Relaxed structures from a DFT study of O2 adsorbed on Ru(0001) precovered with 1.3 dmbd per nm²

They can include metastable forms and reference structures, such as a clean host or a free molecule. Learned potentials proposed many of the starting structures, and made any amorphous part.

A slab (C12H20O2Ru100, net moment 1.8 μB), relaxed in rev-vdW-DF2 with the first 50 atoms held:
134
Lattice="13.5531 0 0 -6.7765 11.7373 0 0 0 25" pbc="T T F"
Ru 0 1.565 6
Ru 2.711 1.565 6
Ru 5.421 1.565 6
Ru 8.132 1.565 6
Ru 10.842 1.565 6
Ru -1.355 3.912 6
Ru 1.355 3.912 6
Ru 4.066 3.912 6
Ru 6.777 3.912 6
Ru 9.487 3.912 6
Ru -2.711 6.26 6
Ru 0 6.26 6
Ru 2.711 6.26 6
Ru 5.421 6.26 6
Ru 8.132 6.26 6
Ru -4.066 8.607 6
Ru -1.355 8.607 6
Ru 1.355 8.607 6
Ru 4.066 8.607 6
Ru 6.776 8.607 6
Ru -5.421 10.955 6
Ru -2.711 10.955 6
Ru 0 10.955 6
Ru 2.711 10.955 6
Ru 5.421 10.955 6
Ru 1.355 0.782 8.138
Ru 4.066 0.782 8.138
Ru 6.777 0.782 8.138
Ru 9.487 0.782 8.138
Ru 12.198 0.782 8.138
Ru 0 3.13 8.138
Ru 2.711 3.13 8.138
Ru 5.421 3.13 8.138
Ru 8.132 3.13 8.138
Ru 10.843 3.13 8.138
Ru -1.355 5.477 8.138
Ru 1.355 5.477 8.138
Ru 4.066 5.477 8.138
Ru 6.777 5.477 8.138
Ru 9.487 5.477 8.138
Ru -2.711 7.825 8.138
Ru 0 7.825 8.138
Ru 2.711 7.825 8.138
Ru 5.421 7.825 8.138
Ru 8.132 7.825 8.138
Ru -4.066 10.172 8.138
Ru -1.355 10.172 8.138
Ru 1.355 10.172 8.138
Ru 4.066 10.172 8.138
Ru 6.777 10.172 8.138
Ru -0.001 10.951 10.234
Ru -0.004 1.57 10.272
Ru 2.705 1.567 10.252
Ru 5.43 1.557 10.281
Ru 8.128 1.567 10.273
Ru 10.848 1.566 10.278
Ru -1.353 3.913 10.272
Ru 1.35 3.914 10.284
Ru 4.06 3.92 10.272
Ru 6.788 3.913 10.283
Ru 9.49 3.914 10.284
Ru -2.716 6.265 10.273
Ru 0.005 6.258 10.274
Ru 2.711 6.263 10.269
Ru 5.426 6.263 10.263
Ru 8.129 6.266 10.276
Ru -4.068 8.608 10.273
Ru -1.359 8.594 10.273
Ru 1.357 8.61 10.282
Ru 4.077 8.599 10.278
Ru 6.771 8.605 10.264
Ru -5.413 10.971 10.274
Ru -2.711 10.959 10.29
Ru 2.708 10.954 10.284
Ru 5.414 10.962 10.27
Ru 1.337 0.816 12.333
Ru 9.524 0.799 12.338
Ru 12.202 0.785 12.339
Ru -0.006 3.128 12.34
Ru 8.169 3.135 12.333
Ru 10.838 3.133 12.341
Ru 2.689 3.152 12.339
Ru 5.406 3.163 12.341
Ru 6.787 5.444 12.346
Ru -1.36 5.481 12.338
Ru 1.365 5.482 12.34
Ru 4.026 5.497 12.319
Ru 9.515 5.455 12.333
Ru -2.668 7.805 12.33
Ru 0.004 7.782 12.335
Ru 2.691 7.829 12.33
Ru -1.365 10.136 12.349
Ru -4.069 10.192 12.349
Ru 4.04 10.193 12.326
Ru 6.796 10.229 12.339
Ru 6.804 0.764 12.432
Ru 5.391 7.833 12.421
Ru 8.136 7.848 12.404
Ru 1.388 10.167 12.355
Ru 4.078 0.803 12.45
C 4.318 2.236 14.142
C 8.012 9.321 14.127
C -0.172 11.038 14.09
H 5.173 3.009 14.244
H -1.031 10.267 14.226
H 7.121 9.998 14.331
C 6.219 0.646 14.504
C 4.732 0.897 14.525
H 7.043 5.179 14.462
C 7.861 7.923 14.541
H -4.642 9.824 14.545
H 3.427 2.657 14.643
C 6.519 7.339 14.598
C 5.314 8.108 14.598
H 0.737 10.604 14.562
H 5.356 9.171 14.849
H 4.427 7.606 14.995
H 5.373 5.557 15.051
C 6.413 5.905 15.052
H -3.624 7.78 15.147
H 9.07 6.235 15.23
H 2.842 0.366 15.445
H 8.135 1.127 15.393
H 6.966 2.464 15.44
C 8.959 7.319 15.389
C 7.071 1.372 15.524
H -2.703 10.814 15.522
C 3.917 0.165 15.57
H 6.808 5.797 16.079
H 6.765 1.089 16.548
H 8.754 7.488 16.463
H 4.212 0.505 16.579
O 4.793 3.731 16.957
O 4.776 2.848 17.829
